Calculated properties

crystal & symmetry & method & result \\
\hline
cryolite-type sodium hexafluorogallate & - & r2SCAN shifted to the HSE06 gap & refractive index extrapolated to infinite wavelength 1.37; ε_∞ 1.88; refractive index at 589 nm 1.38; long-wavelength Δn 0.002; refractive-index anisotropy at 589 nm 0.002; constringence 110 \\
Ba6Fe8S15 & I4/m, No. 87 & r2SCAN shifted to the HSE06 gap & refractive index extrapolated to infinite wavelength 2.76; ε_∞ 7.60; refractive index at 589 nm 3.42; long-wavelength Δn 0.281; refractive-index anisotropy at 589 nm 2.802; E_onset (direct absorption, α = 1/μm) 1.20 eV \\
RbKNpO4 & I4mm, No. 107 & r2SCAN shifted to the HSE06 gap & refractive index extrapolated to infinite wavelength 1.88; ε_∞ 3.55; refractive index at 589 nm 1.93; long-wavelength Δn 0.002; refractive-index anisotropy at 589 nm 0.021; constringence 24 \\
La2HfO5 & C2/c, No. 15 & r2SCAN shifted to the HSE06 gap & refractive index extrapolated to infinite wavelength 2.01; ε_∞ 4.05; refractive index at 589 nm 2.05; long-wavelength Δn 0.033; refractive-index anisotropy at 589 nm 0.037; constringence 40 \\